DFT-r2SCAN run on CsRbInGaO4 (I-4, no. 82) finished: lowest Γ-point phonon frequency excluding acoustic modes (imaginary reported as negative) = 67.31 1/cm, mean clamped-ion dielectric constant = 3.314, n_avg (long-wavelength limit, mean over directions) = 1.820, double refraction (n_e − n_o) = -0.030
PET-OMat-S (machine-learned potential) run on WNi4 (R-3m) finished: lowest Γ-point phonon frequency excluding acoustic modes (imaginary reported as negative) = 70.96 1/cm
DFT-PBEsol run on InGa5B2N8 (R3m, no. 160) finished: lowest Γ-point phonon frequency excluding acoustic modes (imaginary reported as negative) = 48.36 1/cm
DFT-r2SCAN run on LuZnPO (R-3m, no. 166) finished: lowest Γ-point phonon frequency excluding acoustic modes (imaginary reported as negative) = 80.95 1/cm, κ_l,avg (300 K) = 6.313 W/m·K, 300 K lattice thermal conductivity (LTC) transverse to the c axis = 7.412 W/m·K, c-axis phonon thermal conductivity κ_ph at T = 300 K = 4.116 W/m·K, isotopically pure lattice thermal conductivity κ_pure at 300 K, averaged over x, y and z = 6.415 W/m·K
DFT (LDA) run on Cu2CdTiS2Se2 (Fmm2, no. 42) finished: lowest Γ-point phonon frequency excluding acoustic modes (imaginary reported as negative) = 45.05 1/cm
DFT (LDA) run on CdZn2S2Te (P3m1) finished: lowest Γ-point phonon frequency excluding acoustic modes (imaginary reported as negative) = 43.13 1/cm
DFT-HSE06 run on silver aluminum selenide (P3m1, no. 156), +1.5% axial strain along [1-100] at fixed cross-section finished: lowest Γ-point phonon frequency excluding acoustic modes (imaginary reported as negative) = 33.99 1/cm
PET-OMat-S (machine-learned potential) run on rhombohedral vanadium sesquioxide, biaxially strained by -2% in the (11-20) plane (remark: doubtful: it relaxed to a cell whose proportions differ from the given one's by over 8%) finished: lowest Γ-point phonon frequency excluding acoustic modes (imaginary reported as negative) = 211.5 1/cm
DFT-PBEsol run on Mg3ZnSe4 (Amm2, no. 38), biaxially strained by +1% in the (010) plane finished: lowest Γ-point phonon frequency excluding acoustic modes (imaginary reported as negative) = 24.31 1/cm, mean clamped-ion dielectric constant = 5.090, n_avg (long-wavelength limit, mean over directions) = 2.256
DFT-r2SCAN run on InGa3As4 (I-42m) finished: lowest Γ-point phonon frequency excluding acoustic modes (imaginary reported as negative) = 71.50 1/cm
DFT-PBEsol run on ScLiSTe (R-3m, no. 166) finished: lowest Γ-point phonon frequency excluding acoustic modes (imaginary reported as negative) = 63.09 1/cm, mean clamped-ion dielectric constant = 8.701, n_avg (long-wavelength limit, mean over directions) = 2.950
WC run on LiMgHgP (F-43m, no. 216) finished: lowest Γ-point phonon frequency excluding acoustic modes (imaginary reported as negative) = 111.2 1/cm
DFT-PBEsol run on Ba3Lu4O9 (R3, no. 146), uniaxial strain ε = -0.75% along [1-100] finished: lowest Γ-point phonon frequency excluding acoustic modes (imaginary reported as negative) = 31.39 1/cm, mean clamped-ion dielectric constant = 4.407, n_avg (long-wavelength limit, mean over directions) = 2.099
DFT-PBEsol run on RuPdZnGa (Pmmm, no. 47) finished: lowest Γ-point phonon frequency excluding acoustic modes (imaginary reported as negative) = 107.1 1/cm, EPC constant λ = 0.155, electron mean free path at 300 K = 18.92 nm
PET-OMat-S (machine-learned potential) run on KTlI2 (R3m, no. 160), uniaxial strain ε = +1.5% along [11-20] finished: lowest Γ-point phonon frequency excluding acoustic modes (imaginary reported as negative) = 33.60 1/cm
r²SCAN+D3(BJ) run on rhombohedral Bi2Te3 (R-3m), -1.5% uniaxial strain along [11-20] finished: lowest Γ-point phonon frequency excluding acoustic modes (imaginary reported as negative) = 38.54 1/cm
MACE-MPA-0 (machine-learned potential) run on delafossite CuInO2 (R-3m), +1.5% uniaxial strain along [11-20], other dimensions held finished: lowest Γ-point phonon frequency excluding acoustic modes (imaginary reported as negative) = 112.9 1/cm
HISS run on LiAgGa2S4 (I-42m, no. 121), biaxially strained by +1.2% in the (001) plane finished: lowest Γ-point phonon frequency excluding acoustic modes (imaginary reported as negative) = 67.47 1/cm
DFT-PBEsol run on Hg3In3As2PSe3 (Cm), +3% biaxial strain in the (010) plane finished: lowest Γ-point phonon frequency excluding acoustic modes (imaginary reported as negative) = 29.92 1/cm
DFT-r2SCAN run on RuCo2Ag (P3m1, no. 156) finished: lowest Γ-point phonon frequency excluding acoustic modes (imaginary reported as negative) = 62.88 1/cm
DFT-r2SCAN run on Sn8S3SeTe4 (R-3m) finished: lowest Γ-point phonon frequency excluding acoustic modes (imaginary reported as negative) = -75.38 1/cm
DFT-HSE06 run on Na2PbGeCl6 (R3, no. 146) finished: lowest Γ-point phonon frequency excluding acoustic modes (imaginary reported as negative) = 47.72 1/cm
DFT-PBEsol run on SrMgPtGe2 (I-4m2, no. 119) finished: lowest Γ-point phonon frequency excluding acoustic modes (imaginary reported as negative) = 75.09 1/cm, phonon contribution to the basal-plane electrical resistivity at 300 K = 16.69 uOhm cm, ρ_c (phonon-limited, 300 K) = 21.66 uOhm cm, EPC constant λ = 0.264, electron mean free path at 300 K = 11.11 nm
DFT-PBEsol run on LaPdAl (P-6m2, no. 187) finished: lowest Γ-point phonon frequency excluding acoustic modes (imaginary reported as negative) = 98.50 1/cm
PET-OMat-S (machine-learned potential) run on TiMo5Pt2 (P-4m2, no. 115) finished: lowest Γ-point phonon frequency excluding acoustic modes (imaginary reported as negative) = 79.37 1/cm
BEEF-vdW run on Na2MgPbSe4 (I-4), at 1 GPa finished: lowest Γ-point phonon frequency excluding acoustic modes (imaginary reported as negative) = 53.83 1/cm
DFT-PBEsol run on LiVO2 (P6_3/mmc, no. 194) finished: lowest Γ-point phonon frequency excluding acoustic modes (imaginary reported as negative) = 99.74 1/cm, κ_l,avg (300 K) = 44.21 W/m·K, 300 K lattice thermal conductivity (LTC) transverse to the c axis = 62.28 W/m·K, c-axis phonon thermal conductivity κ_ph at T = 300 K = 8.069 W/m·K, isotopically pure lattice thermal conductivity κ_pure at 300 K, averaged over x, y and z = 46.20 W/m·K
DFT-PBEsol run on LiCuInAlTe4 (I-4), +2% uniaxial strain along [110] finished: lowest Γ-point phonon frequency excluding acoustic modes (imaginary reported as negative) = 47.41 1/cm
vdW-DF2 run on zinc-blende gallium antimonide, shear strain of +2.25% between the [110] and [001] directions finished: lowest Γ-point phonon frequency excluding acoustic modes (imaginary reported as negative) = 182.0 1/cm
DFT-PBEsol run on MoCu (Pmma, no. 51) finished: lowest Γ-point phonon frequency excluding acoustic modes (imaginary reported as negative) = -74.81 1/cm
DFT-HSE06 run on NaHf2N3 (P-3m1), -0.5% biaxial strain in the (0001) plane finished: lowest Γ-point phonon frequency excluding acoustic modes (imaginary reported as negative) = 71.36 1/cm
DFT-r2SCAN run on thortveitite-type indium disilicate, uniaxial strain ε = +2% along [001] finished: lowest Γ-point phonon frequency excluding acoustic modes (imaginary reported as negative) = 110.9 1/cm